First-principles data

InNa7O4 in C2/m
functional: GGA-PBE
average of the 2 shortest interatomic distances from the Na site: 2.223 Å

NaAu7O4 in C2/m
functional: GGA-PBE
average of the 2 shortest interatomic distances from the Na site: 2.252 Å